Simulation summary

formula  symmetry  method  ΔEf [eV/atom]
KBC  P-6m2  PET-OMAD-S (machine-learned potential)  0.2